Relaxed structures from a DFT study of Si on Hf's site next to a vacancy of O in HfO2 (P21/c)

They can include metastable forms and reference structures, such as a clean host or a free molecule. Learned potentials proposed many of the starting structures, and made any amorphous part.

A periodic cell (Hf47O95Si), relaxed in HSE06:
143
Lattice="-4.2489 10.3633 -5.2169 4.2489 10.3633 5.2169 11.0918 -5.1816 -5.2374" pbc="T T T"
Si 7.965 5.44 -8.844
O 6.524 6.331 -8.186
O 6.653 8.935 -7.737
O 6.564 3.73 -7.608
O 8.508 0.922 -7.075
O 3.421 6.104 -7.078
O 8.504 11.242 -7.037
Hf 5.092 4.91 -6.753
Hf 5.12 10.119 -6.753
Hf 7.441 7.406 -6.468
Hf 7.294 2.343 -6.29
Hf 2.202 7.552 -6.309
O 9.049 8.597 -6.088
O 8.951 -1.613 -5.996
O 3.883 3.49 -5.987
O 8.965 3.534 -5.992
O -1.215 8.679 -5.988
O 3.889 8.671 -6.01
O 10.675 -3.647 -5.629
O 5.808 6.447 -5.48
O 10.841 1.288 -5.361
O 10.85 6.446 -5.373
O 5.783 11.65 -5.36
O 10.891 11.709 -5.364
O 5.737 1.241 -5.335
O 0.608 6.46 -5.33
O 0.612 11.616 -5.327
O 6.189 3.91 -5.053
O 1.099 9.105 -5.096
O 6.213 9.132 -5.113
O 11.378 14.739 -4.818
O 8.124 6.783 -4.569
O 2.973 6.852 -4.458
O 8.073 1.689 -4.419
O -2.323 11.907 -4.414
O 2.947 12.062 -4.429
O 8.104 12.101 -4.42
Hf 9.821 -2.407 -4.197
Hf 4.68 8 -4.173
Hf 9.766 7.977 -4.167
Hf 4.645 2.793 -4.114
Hf 9.774 2.802 -4.131
Hf -0.488 8.018 -4.126
Hf -0.516 13.132 -4.118
Hf 4.663 13.172 -4.148
Hf 9.835 13.249 -4.09
Hf 6.906 0.188 -3.688
Hf 11.984 0.22 -3.72
Hf 1.757 5.409 -3.7
Hf 6.889 5.384 -3.726
Hf 11.99 5.395 -3.719
Hf 1.756 10.578 -3.701
Hf 6.892 10.594 -3.734
Hf 11.982 10.592 -3.712
Hf 6.885 15.779 -3.709
O 8.604 -0.904 -3.399
O 3.433 4.257 -3.369
O 8.575 4.268 -3.38
O 3.448 9.446 -3.401
O 8.567 9.439 -3.432
O -1.787 9.566 -3.389
O 3.465 14.656 -3.403
O 8.56 14.654 -3.394
O 5.322 6.496 -2.788
O 10.407 6.509 -2.759
O 10.416 11.644 -2.751
O 5.311 11.688 -2.756
O 5.321 1.32 -2.721
O 10.449 1.315 -2.737
O 0.197 6.535 -2.735
O 0.165 11.689 -2.731
O 5.311 16.87 -2.727
O 5.783 -1.341 -2.498
O 0.65 3.847 -2.512
O 5.768 3.843 -2.469
O 10.915 3.842 -2.496
O 5.778 9.025 -2.5
O 10.898 9.021 -2.519
O 0.568 9.055 -2.504
O 0.658 14.2 -2.504
O 5.785 14.21 -2.506
O 7.646 6.093 -1.867
O 2.523 0.897 -1.848
O 7.643 0.875 -1.81
O 2.498 6.07 -1.818
O 12.705 6.066 -1.848
O 2.498 11.242 -1.831
O 7.631 11.244 -1.84
O 2.513 16.439 -1.835
Hf 4.221 -0.209 -1.534
Hf 4.19 4.937 -1.514
Hf -0.901 4.976 -1.522
Hf 9.344 4.966 -1.535
Hf 4.217 10.136 -1.539
Hf 9.332 10.138 -1.543
Hf -0.979 10.185 -1.516
Hf -0.883 15.342 -1.525
Hf 4.232 15.326 -1.533
Hf 1.288 2.358 -1.136
Hf 6.449 2.362 -1.087
Hf 11.617 2.395 -1.071
Hf 6.437 7.543 -1.112
Hf 1.305 7.577 -1.091
Hf 11.558 7.573 -1.1
Hf 1.323 12.734 -1.102
Hf 6.445 12.726 -1.11
Hf 1.38 17.904 -1.113
O 8.138 3.495 -0.785
O 13.376 3.497 -0.768
O 3.014 8.667 -0.784
O 8.132 8.66 -0.796
O 3.025 13.847 -0.808
O 2.994 3.451 -0.739
O 4.879 11.621 -0.162
O 4.876 6.423 -0.148
O 9.995 6.448 -0.129
O 5.309 3.891 0.134
O 10.482 3.936 0.1
O 0.251 3.979 0.103
O 0.226 9.109 0.124
O 5.333 9.09 0.127
O 10.453 9.098 0.107
O 0.217 14.323 0.108
O 5.348 14.298 0.097
O 2.069 6.889 0.791
O 7.192 6.864 0.766
O 12.332 6.882 0.767
O 7.197 12.044 0.761
O 2.065 12.083 0.78
O 2.073 17.286 0.796
Hf 3.766 8.002 1.104
Hf 8.895 7.981 1.071
Hf 3.782 13.178 1.062
Hf 5.999 5.376 1.49
Hf 6.018 10.571 1.498
O 2.585 4.274 1.829
O 7.705 9.447 1.828
O 2.612 9.496 1.831
O 2.596 14.667 1.811
O 4.474 11.681 2.405
O 4.448 6.499 2.468
O 4.908 9.033 2.803
Hf 3.367 10.238 3.738

A periodic cell (Hf47O95Si, charge +1, net moment 1 μB), relaxed in HSE06:
143
Lattice="-4.2489 10.3633 -5.2169 4.2489 10.3633 5.2169 11.0918 -5.1816 -5.2374" pbc="T T T"
Si 7.847 5.88 -8.685
O 6.393 6.514 -8.062
O 6.563 3.763 -7.669
O 6.644 9.031 -7.728
O 8.556 6.058 -7.151
O 3.428 6.09 -7.079
O 8.495 0.874 -7.041
O 8.49 11.247 -7.049
Hf 5.098 4.905 -6.76
Hf 5.087 10.166 -6.769
Hf 7.299 2.373 -6.336
Hf 2.248 7.562 -6.349
Hf 7.304 7.622 -6.273
O 9.011 -1.694 -6.05
O 9.025 3.512 -6.096
O 3.888 3.492 -5.993
O 9.033 8.649 -6.02
O 3.932 8.654 -6.027
O -1.238 8.739 -5.889
O 10.815 -3.849 -5.426
O 10.845 1.28 -5.366
O 5.762 6.443 -5.393
O 5.74 1.26 -5.341
O 0.638 6.438 -5.347
O 10.871 6.443 -5.302
O 0.601 11.617 -5.312
O 5.73 11.614 -5.338
O 10.89 11.587 -5.336
O 6.214 3.918 -5.085
O 1.147 9.089 -5.131
O 6.242 9.095 -5.117
O 8.09 6.854 -4.477
O 8.057 1.734 -4.431
O 2.949 6.866 -4.448
O 2.922 12.07 -4.414
O 8.068 12.065 -4.44
O -2.28 12.107 -4.306
Hf 9.773 -2.365 -4.207
Hf 9.762 2.803 -4.151
Hf -0.356 7.824 -4.242
Hf 4.664 2.787 -4.13
Hf 4.648 7.98 -4.139
Hf 9.777 7.998 -4.119
Hf -0.454 13.196 -4.102
Hf 4.653 13.168 -4.144
Hf 9.804 13.212 -4.143
Hf 6.884 0.217 -3.714
Hf 11.986 0.22 -3.708
Hf 1.812 5.348 -3.686
Hf 6.873 5.39 -3.711
Hf 12.024 5.396 -3.659
Hf 1.742 10.586 -3.715
Hf 6.885 10.598 -3.706
Hf 11.99 10.581 -3.706
Hf 6.885 15.76 -3.716
O 8.595 -0.863 -3.436
O 3.479 4.262 -3.366
O 8.59 4.307 -3.432
O 3.42 9.448 -3.407
O 8.569 9.457 -3.404
O 3.466 14.67 -3.411
O 8.571 14.666 -3.412
O 5.309 1.326 -2.719
O 10.42 1.339 -2.749
O 0.253 6.48 -2.732
O 5.304 6.502 -2.746
O 10.42 6.52 -2.722
O 0.146 11.687 -2.705
O 5.292 11.688 -2.734
O 10.425 11.655 -2.745
O 5.322 16.874 -2.725
O 0.348 9.047 -2.616
O 5.798 -1.334 -2.515
O 0.681 3.823 -2.499
O 5.793 3.843 -2.48
O 10.889 3.849 -2.52
O 5.761 9.024 -2.516
O 10.909 9.031 -2.515
O 0.674 14.211 -2.488
O 5.788 14.204 -2.514
O 2.517 0.891 -1.809
O 7.616 0.876 -1.82
O 2.524 6.046 -1.802
O 7.625 6.069 -1.836
O 12.737 6.065 -1.819
O 2.447 11.195 -1.812
O 7.624 11.251 -1.832
O 2.518 16.446 -1.783
Hf 4.215 15.318 -1.557
Hf 4.224 -0.209 -1.529
Hf 4.228 4.942 -1.495
Hf -0.892 4.969 -1.533
Hf 9.331 4.965 -1.538
Hf 4.209 10.144 -1.537
Hf 9.339 10.154 -1.537
Hf -0.884 15.347 -1.51
Hf -0.832 10.207 -1.379
Hf 1.297 2.355 -1.104
Hf 6.44 2.373 -1.087
Hf 11.564 2.385 -1.085
Hf 1.327 7.53 -1.082
Hf 6.443 7.558 -1.1
Hf 11.551 7.554 -1.101
Hf 6.44 12.733 -1.096
Hf 1.345 12.756 -1.071
Hf 1.29 17.989 -1.052
O 8.143 3.465 -0.806
O 13.193 3.522 -0.793
O 3.002 8.657 -0.811
O 8.142 8.665 -0.794
O 3.059 13.805 -0.823
O 3.03 3.445 -0.747
O 4.88 6.44 -0.117
O 9.99 6.439 -0.124
O 4.873 11.621 -0.135
O 0.162 19.386 0.007
O 5.349 3.926 0.137
O 10.447 3.924 0.099
O 0.241 3.958 0.103
O 0.265 9.116 0.108
O 5.333 9.108 0.087
O 10.465 9.111 0.095
O 0.25 14.268 0.126
O 5.359 14.295 0.102
O 2.068 6.888 0.767
O 7.192 6.895 0.786
O 12.312 6.906 0.777
O 2.084 12.084 0.804
O 7.198 12.06 0.778
O 2.067 17.361 0.886
Hf 3.79 7.993 1.08
Hf 8.907 7.987 1.073
Hf 3.803 13.162 1.081
Hf 6.013 5.425 1.54
Hf 6.012 10.57 1.514
O 2.61 4.314 1.826
O 2.615 9.467 1.832
O 7.712 9.456 1.844
O 2.641 14.699 1.78
O 4.434 6.529 2.502
O 4.46 11.684 2.464
O 4.949 9.035 2.687
Hf 3.386 10.14 3.739

A periodic cell (Hf47O95Si), relaxed in HSE06:
143
Lattice="-4.2489 10.3633 -5.2169 4.2489 10.3633 5.2169 11.0918 -5.1816 -5.2374" pbc="T T T"
O 6.054 6.611 -7.831
O 6.578 3.77 -7.685
O 6.689 9.066 -7.734
O 8.53 6.028 -7.235
O 8.493 11.244 -7.051
O 8.483 0.88 -7.049
O 3.334 6.037 -7.026
Hf 5.129 4.983 -6.798
Hf 5.092 10.142 -6.773
Hf 7.284 2.38 -6.342
Hf 2.216 7.558 -6.326
Hf 7.25 7.555 -6.348
O 9.036 3.496 -6.084
O 9.023 8.613 -6.062
O 8.986 -1.683 -6.036
O 3.9 3.481 -6.014
O 3.909 8.647 -6.02
O -1.217 8.689 -5.964
O 10.755 -3.797 -5.484
O 5.741 1.257 -5.354
O 10.844 1.261 -5.358
O 5.732 6.432 -5.291
O 10.876 6.428 -5.321
O 0.595 6.469 -5.324
O 0.618 11.628 -5.336
O 5.738 11.614 -5.347
O 10.876 11.598 -5.344
O 6.229 3.923 -5.101
O 1.11 9.114 -5.108
O 6.229 9.082 -5.136
O 8.097 6.805 -4.536
O 8.056 1.726 -4.435
O 2.919 6.894 -4.418
O -2.192 11.955 -4.409
O 2.924 12.08 -4.422
O 8.07 12.076 -4.435
Hf 4.657 2.804 -4.16
Hf -0.413 7.9 -4.194
Hf 9.745 7.981 -4.155
Hf 9.809 -2.45 -4.14
Hf 9.759 2.792 -4.137
Hf 4.649 7.975 -4.137
Hf -0.435 13.198 -4.131
Hf 4.653 13.174 -4.146
Hf 9.815 13.236 -4.136
Hf 6.899 0.204 -3.716
Hf 11.977 0.205 -3.717
Hf 1.778 5.371 -3.69
Hf 6.865 5.39 -3.706
Hf 12.017 5.401 -3.658
Hf 1.756 10.591 -3.716
Hf 6.879 10.594 -3.725
Hf 11.975 10.581 -3.71
Hf 6.871 15.764 -3.705
Si -2.471 10.595 -3.546
O 8.606 -0.881 -3.424
O 3.466 4.277 -3.382
O 8.587 4.293 -3.423
O 8.558 9.447 -3.425
O 3.439 9.475 -3.413
O 3.46 14.674 -3.412
O 8.563 14.679 -3.426
O 10.413 11.661 -2.752
O 5.317 1.327 -2.738
O 10.422 1.341 -2.744
O 0.221 6.495 -2.73
O 5.292 6.505 -2.712
O 10.41 6.52 -2.736
O 0.149 11.677 -2.722
O 5.294 11.689 -2.748
O 5.284 16.882 -2.724
O 5.792 -1.335 -2.508
O 0.662 3.827 -2.503
O 5.782 3.844 -2.491
O 10.895 3.85 -2.508
O 0.49 9.021 -2.536
O 5.766 9.023 -2.521
O 10.895 9.032 -2.522
O 0.673 14.204 -2.499
O 5.768 14.204 -2.515
O 2.509 0.886 -1.831
O 7.624 0.874 -1.821
O 2.505 6.034 -1.799
O 7.629 6.082 -1.846
O 12.719 6.057 -1.815
O 2.458 11.211 -1.811
O 7.615 11.239 -1.842
O 2.494 16.433 -1.785
Hf 4.22 -0.203 -1.546
Hf 4.215 4.942 -1.507
Hf -0.917 4.951 -1.516
Hf 9.336 4.97 -1.54
Hf 4.214 10.15 -1.541
Hf 9.333 10.149 -1.547
Hf -0.903 15.327 -1.516
Hf 4.208 15.336 -1.549
Hf -0.798 10.151 -1.378
Hf 1.27 2.349 -1.113
Hf 6.447 2.37 -1.107
Hf 11.575 2.382 -1.084
Hf 1.329 7.523 -1.083
Hf 6.432 7.556 -1.098
Hf 11.555 7.567 -1.092
Hf 6.458 12.747 -1.107
Hf 1.339 12.756 -1.076
Hf 1.285 17.982 -1.063
O 3.018 3.443 -0.753
O 8.142 3.474 -0.808
O 13.236 3.506 -0.801
O 3.013 8.652 -0.816
O 8.138 8.66 -0.805
O 3.046 13.818 -0.821
O 4.869 6.434 -0.111
O 9.974 6.441 -0.125
O 4.874 11.63 -0.146
O 0.216 19.451 0.045
O 0.256 3.93 0.111
O 5.348 3.926 0.124
O 10.451 3.926 0.1
O 0.267 9.098 0.135
O 5.334 9.109 0.084
O 10.455 9.112 0.095
O 0.23 14.268 0.115
O 5.349 14.311 0.097
O 2.071 6.889 0.781
O 7.18 6.9 0.787
O 12.279 6.912 0.793
O 2.077 12.09 0.804
O 7.194 12.069 0.771
O 2.05 17.357 0.872
Hf 3.781 7.995 1.082
Hf 8.902 7.989 1.069
Hf 3.796 13.171 1.072
Hf 6.005 5.425 1.538
Hf 6.01 10.576 1.498
O 2.607 4.288 1.809
O 2.616 9.483 1.826
O 7.718 9.474 1.815
O 2.623 14.694 1.782
O 4.46 11.686 2.445
O 4.426 6.526 2.498
O 4.941 9.037 2.69
Hf 3.387 10.163 3.741

A periodic cell (Hf47O95Si, charge -1, net moment 1 μB), relaxed in HSE06:
143
Lattice="-4.2489 10.3633 -5.2169 4.2489 10.3633 5.2169 11.0918 -5.1816 -5.2374" pbc="T T T"
O 6.019 6.63 -7.804
O 6.521 3.731 -7.668
O 6.698 9.068 -7.73
O 8.554 6.07 -7.188
O 8.481 0.872 -7.044
O 3.319 6.036 -7.017
O 8.494 11.257 -7.05
Hf 5.123 4.983 -6.795
Hf 5.094 10.136 -6.771
Hf 7.284 2.375 -6.342
Hf 7.263 7.543 -6.349
Hf 2.202 7.558 -6.313
O 9.035 3.486 -6.089
O 8.989 -1.683 -6.03
O 3.893 3.487 -6.004
O 3.903 8.648 -6.017
O 9.019 8.634 -6.048
O -1.224 8.695 -5.963
O 10.763 -3.804 -5.48
O 5.739 1.259 -5.352
O 10.848 1.259 -5.353
O 5.734 6.43 -5.281
O 10.877 6.438 -5.328
O 0.589 6.48 -5.312
O 0.635 11.634 -5.338
O 5.729 11.613 -5.344
O 10.872 11.572 -5.341
O 6.229 3.925 -5.093
O 1.105 9.122 -5.101
O 6.225 9.087 -5.133
O 8.089 6.823 -4.513
O 8.056 1.726 -4.431
O 2.921 6.901 -4.412
O -2.103 11.998 -4.402
O 2.931 12.086 -4.421
O 8.061 12.068 -4.439
Hf 4.656 2.814 -4.153
Hf -0.445 7.966 -4.153
Hf 9.752 7.98 -4.157
Hf 9.816 -2.457 -4.135
Hf 9.761 2.803 -4.147
Hf 4.652 7.979 -4.138
Hf -0.424 13.207 -4.126
Hf 4.651 13.177 -4.139
Hf 9.793 13.227 -4.142
Hf 6.902 0.208 -3.711
Hf 11.982 0.213 -3.713
Hf 1.763 5.39 -3.683
Hf 6.863 5.394 -3.704
Hf 12.007 5.401 -3.676
Hf 1.76 10.596 -3.704
Hf 6.878 10.588 -3.722
Hf 11.98 10.58 -3.713
Hf 6.866 15.768 -3.7
Si -2.529 10.595 -3.553
O 8.607 -0.885 -3.421
O 3.465 4.295 -3.386
O 8.582 4.297 -3.424
O 8.561 9.449 -3.419
O 3.455 9.485 -3.414
O 3.466 14.681 -3.409
O 8.548 14.681 -3.421
O 10.413 11.64 -2.758
O 5.321 1.333 -2.737
O 10.418 1.343 -2.746
O 0.205 6.513 -2.722
O 5.295 6.514 -2.707
O 10.406 6.514 -2.739
O 0.212 11.722 -2.709
O 5.304 11.693 -2.744
O 5.279 16.889 -2.721
O 5.792 -1.332 -2.5
O 0.668 3.832 -2.488
O 5.78 3.849 -2.49
O 10.885 3.852 -2.513
O 0.567 9.024 -2.517
O 5.777 9.024 -2.519
O 10.897 9.022 -2.519
O 0.683 14.23 -2.488
O 5.767 14.208 -2.505
O 2.519 0.892 -1.83
O 7.627 0.873 -1.819
O 2.503 6.05 -1.8
O 7.626 6.078 -1.836
O 12.717 6.067 -1.827
O 2.492 11.223 -1.806
O 7.619 11.242 -1.837
O 2.498 16.426 -1.783
Hf 4.222 -0.199 -1.533
Hf -0.91 4.95 -1.509
Hf 4.213 4.955 -1.509
Hf 9.335 4.972 -1.539
Hf 4.223 10.153 -1.539
Hf 9.339 10.151 -1.548
Hf -0.902 15.328 -1.511
Hf 4.21 15.345 -1.532
Hf -0.827 10.166 -1.435
Hf 1.292 2.344 -1.08
Hf 6.448 2.374 -1.105
Hf 11.559 2.383 -1.088
Hf 1.324 7.543 -1.079
Hf 6.436 7.561 -1.094
Hf 11.561 7.564 -1.092
Hf 1.342 12.755 -1.075
Hf 6.46 12.751 -1.101
Hf 1.281 17.977 -1.067
O 3.03 3.467 -0.761
O 8.145 3.474 -0.81
O 13.165 3.544 -0.791
O 3.027 8.655 -0.812
O 8.143 8.66 -0.803
O 3.055 13.822 -0.812
O 4.872 6.443 -0.108
O 9.974 6.445 -0.125
O 4.882 11.633 -0.139
O 0.137 19.359 -0.036
O 0.259 3.93 0.122
O 5.367 3.939 0.119
O 10.439 3.93 0.106
O 0.265 9.097 0.132
O 5.346 9.115 0.082
O 10.458 9.116 0.1
O 0.242 14.261 0.121
O 5.352 14.315 0.109
O 2.075 6.898 0.788
O 7.182 6.908 0.793
O 12.28 6.91 0.794
O 2.088 12.082 0.803
O 7.198 12.075 0.777
O 2.043 17.36 0.873
Hf 3.786 8.001 1.081
Hf 8.904 7.996 1.074
Hf 3.802 13.171 1.083
Hf 6.009 5.426 1.543
Hf 6.012 10.58 1.504
O 2.618 4.309 1.81
O 2.611 9.481 1.828
O 7.726 9.482 1.817
O 2.627 14.69 1.79
O 4.431 6.538 2.501
O 4.467 11.689 2.453
O 4.952 9.046 2.672
Hf 3.377 10.155 3.736

A periodic cell (Hf47O95Si, charge -2), relaxed in HSE06:
143
Lattice="-4.2489 10.3633 -5.2169 4.2489 10.3633 5.2169 11.0918 -5.1816 -5.2374" pbc="T T T"
O 5.988 6.635 -7.794
O 6.477 3.696 -7.656
O 6.706 9.059 -7.735
O 8.572 6.06 -7.195
O 8.477 0.862 -7.046
O 3.307 6.03 -7.019
O 8.495 11.258 -7.05
Hf 5.113 4.978 -6.796
Hf 5.096 10.119 -6.773
Hf 7.284 7.513 -6.369
Hf 7.284 2.366 -6.345
Hf 2.182 7.547 -6.3
O 9.042 3.466 -6.1
O 9.023 8.633 -6.052
O 8.984 -1.68 -6.029
O 3.886 3.485 -6.002
O 3.898 8.644 -6.017
O -1.233 8.698 -5.96
O 10.746 -3.796 -5.505
O 5.738 1.253 -5.356
O 10.85 1.252 -5.35
O 5.739 6.421 -5.282
O 10.885 6.443 -5.337
O 0.612 6.455 -5.321
O 0.643 11.633 -5.343
O 5.724 11.603 -5.346
O 10.869 11.55 -5.344
O 6.228 3.919 -5.091
O 1.098 9.112 -5.093
O 6.229 9.08 -5.14
O 8.09 6.819 -4.516
O 8.055 1.718 -4.432
O 2.932 6.897 -4.411
O -2.069 12.022 -4.416
O 2.933 12.081 -4.425
O 8.056 12.058 -4.444
Hf 4.651 2.817 -4.152
Hf 9.763 2.802 -4.156
Hf 9.759 7.97 -4.166
Hf 9.819 -2.465 -4.139
Hf 4.656 7.978 -4.147
Hf -0.51 8.071 -4.092
Hf -0.424 13.203 -4.129
Hf 4.645 13.171 -4.138
Hf 9.774 13.217 -4.148
Hf 6.901 0.204 -3.71
Hf 11.986 0.211 -3.714
Hf 1.742 5.408 -3.692
Hf 6.862 5.391 -3.709
Hf 12 5.397 -3.693
Hf 1.749 10.587 -3.699
Hf 6.877 10.576 -3.728
Hf 11.982 10.577 -3.719
Hf 6.86 15.766 -3.702
Si -2.631 10.557 -3.61
O 8.606 -0.893 -3.422
O 3.461 4.301 -3.397
O 8.578 4.29 -3.429
O 8.563 9.442 -3.425
O 3.468 9.489 -3.42
O 3.469 14.677 -3.414
O 8.534 14.676 -3.421
O 10.416 1.337 -2.751
O 10.41 11.619 -2.767
O 5.323 1.331 -2.74
O 0.188 6.534 -2.723
O 5.3 6.515 -2.711
O 10.4 6.504 -2.748
O 0.249 11.749 -2.703
O 5.311 11.69 -2.747
O 5.274 16.888 -2.732
O 5.79 -1.335 -2.495
O 0.668 3.835 -2.485
O 5.777 3.848 -2.495
O 10.875 3.847 -2.517
O 0.664 9.023 -2.476
O 5.786 9.02 -2.525
O 10.896 9.009 -2.521
O 0.691 14.243 -2.484
O 5.765 14.205 -2.501
O 2.528 0.892 -1.838
O 7.63 0.867 -1.821
O 2.501 6.056 -1.81
O 7.626 6.072 -1.839
O 12.711 6.07 -1.842
O 2.516 11.23 -1.807
O 7.622 11.237 -1.842
O 2.503 16.42 -1.789
Hf 9.341 10.145 -1.554
Hf 4.221 -0.205 -1.523
Hf -0.905 4.949 -1.512
Hf 4.21 4.958 -1.52
Hf 9.333 4.966 -1.543
Hf 4.226 10.148 -1.545
Hf -0.833 10.158 -1.48
Hf -0.899 15.322 -1.513
Hf 4.218 15.347 -1.52
Hf 1.306 2.334 -1.064
Hf 6.448 2.369 -1.107
Hf 11.547 2.378 -1.093
Hf 1.325 7.545 -1.078
Hf 6.436 7.557 -1.097
Hf 11.563 7.559 -1.097
Hf 6.459 12.745 -1.101
Hf 1.346 12.751 -1.079
Hf 1.282 17.965 -1.073
O 3.036 3.479 -0.773
O 8.145 3.467 -0.816
O 13.112 3.57 -0.784
O 3.044 8.648 -0.809
O 8.145 8.655 -0.807
O 3.06 13.825 -0.807
O 4.874 6.44 -0.111
O 9.974 6.442 -0.133
O 4.888 11.625 -0.142
O 0.077 19.299 -0.098
O 0.26 3.927 0.123
O 5.376 3.939 0.111
O 10.425 3.926 0.108
O 0.267 9.086 0.139
O 5.36 9.11 0.076
O 10.457 9.112 0.101
O 0.248 14.254 0.12
O 5.357 14.296 0.117
O 2.083 6.893 0.793
O 7.184 6.904 0.789
O 12.279 6.903 0.788
O 2.097 12.069 0.799
O 7.204 12.066 0.772
O 2.032 17.359 0.871
Hf 3.793 7.998 1.078
Hf 8.904 7.994 1.073
Hf 3.807 13.166 1.087
Hf 6.011 5.417 1.54
Hf 6.015 10.575 1.501
O 2.625 4.316 1.806
O 2.608 9.473 1.826
O 7.729 9.476 1.819
O 2.627 14.681 1.791
O 4.475 11.683 2.447
O 4.436 6.538 2.499
O 4.961 9.046 2.657
Hf 3.367 10.148 3.724

A periodic cell (Hf47O95Si, charge -2), relaxed in HSE06:
143
Lattice="-4.2489 10.3633 -5.2169 4.2489 10.3633 5.2169 11.0918 -5.1816 -5.2374" pbc="T T T"
O 5.992 6.644 -7.792
O 6.536 3.708 -7.672
O 6.717 9.068 -7.73
O 8.467 0.837 -7.036
O 3.332 5.987 -7.023
O 8.508 11.249 -7.047
Hf 5.168 4.985 -6.808
Hf 5.112 10.123 -6.772
O 8.424 6.011 -6.692
Hf 7.266 2.355 -6.337
Hf 2.226 7.54 -6.347
Hf 7.265 7.533 -6.311
O -1.102 8.435 -6.2
O 9.04 3.345 -6.065
O 3.948 8.605 -6.052
O 9.008 -1.699 -6.048
O 3.914 3.466 -6.019
O 9.031 8.649 -6.024
O 10.755 -3.808 -5.485
O 5.725 1.247 -5.352
O 10.844 1.243 -5.351
O 0.694 11.697 -5.4
O 0.625 6.44 -5.326
O 5.729 6.421 -5.261
O 10.905 6.463 -5.334
O 5.746 11.623 -5.348
O 10.864 11.574 -5.35
O 1.246 9.053 -5.182
O 6.242 3.92 -5.094
O 6.209 9.125 -5.108
O 8.028 1.723 -4.391
O 2.94 6.895 -4.424
O -2.083 11.975 -4.436
O 2.927 12.082 -4.431
O 8.065 12.095 -4.422
O 7.984 7.008 -4.288
Hf 4.662 2.816 -4.153
Hf -0.419 7.997 -4.226
Hf 4.646 13.157 -4.155
Hf -0.422 13.27 -4.199
Hf 9.831 -2.468 -4.122
Hf 9.75 2.777 -4.127
Hf 4.655 7.986 -4.144
Hf 9.746 7.995 -4.136
Hf 9.839 13.23 -4.148
Si -1.398 10.542 -3.929
Hf 1.699 10.546 -3.767
Hf 6.889 0.183 -3.704
Hf 11.982 0.214 -3.719
Hf 1.766 5.412 -3.692
Hf 6.873 5.41 -3.699
Hf 12.001 5.384 -3.679
Hf 6.883 10.602 -3.717
Hf 12 10.595 -3.72
Hf 6.887 15.752 -3.703
O 8.619 4.348 -3.464
O 8.625 -0.885 -3.433
O 3.474 4.312 -3.4
O 3.442 9.494 -3.432
O 8.596 9.522 -3.428
O 3.484 14.683 -3.436
O 8.584 14.687 -3.448
O -0.116 11.511 -2.955
O 10.42 11.632 -2.761
O 5.33 1.33 -2.749
O 10.431 1.333 -2.739
O 0.2 6.523 -2.736
O 5.294 6.528 -2.702
O 10.412 6.508 -2.738
O 5.288 11.693 -2.746
O 5.28 16.87 -2.731
O 0.55 9.037 -2.554
O 5.807 -1.353 -2.533
O 0.676 3.827 -2.49
O 10.894 3.843 -2.5
O 5.782 3.857 -2.507
O 5.754 9.039 -2.507
O 10.903 9.01 -2.528
O 0.667 14.102 -2.509
O 5.773 14.195 -2.509
O 2.365 11.233 -1.865
O 2.489 0.836 -1.79
O 7.634 0.84 -1.813
O 7.588 6.014 -1.764
O 12.716 6.04 -1.816
O 2.5 6.083 -1.811
O 7.603 11.225 -1.809
O 2.443 16.296 -1.759
Hf 9.342 10.149 -1.551
Hf 4.181 10.168 -1.565
Hf 4.197 -0.23 -1.467
Hf -0.907 4.951 -1.516
Hf 4.217 4.989 -1.539
Hf 9.345 4.98 -1.532
Hf -0.895 15.312 -1.512
Hf 4.229 15.339 -1.537
Hf -1.042 10.159 -1.352
Hf 1.275 2.328 -1.082
Hf 6.478 2.365 -1.145
Hf 11.578 2.384 -1.08
Hf 1.279 7.578 -1.106
Hf 6.432 7.569 -1.099
Hf 11.574 7.558 -1.094
Hf 6.466 12.756 -1.095
Hf 1.297 17.948 -1.098
Hf 1.378 12.774 -1
O 8.186 3.443 -0.843
O 3.019 3.493 -0.791
O 13.217 3.519 -0.802
O 8.156 8.632 -0.824
O 2.996 8.684 -0.818
O 3.088 13.793 -0.801
O 9.977 6.444 -0.125
O 4.863 6.464 -0.119
O 4.865 11.629 -0.149
O 0.213 19.375 -0.034
O 0.277 3.916 0.122
O 10.456 3.93 0.105
O 5.374 3.98 0.09
O 5.332 9.122 0.065
O 10.465 9.108 0.083
O 0.27 14.286 0.117
O 5.368 14.305 0.11
O 0.234 9.084 0.152
O 2.064 6.907 0.776
O 7.159 6.938 0.83
O 12.278 6.917 0.798
O 2.112 12.082 0.835
O 7.17 12.105 0.805
O 2.043 17.383 0.86
Hf 3.777 7.993 1.063
Hf 8.91 8.002 1.082
Hf 3.838 13.17 1.099
Hf 6.03 5.42 1.529
Hf 6.026 10.562 1.493
O 2.628 4.322 1.794
O 2.616 9.484 1.821
O 7.756 9.53 1.775
O 2.646 14.699 1.772
O 4.438 6.507 2.484
O 4.48 11.682 2.456
O 4.951 9.022 2.652
Hf 3.397 10.145 3.735
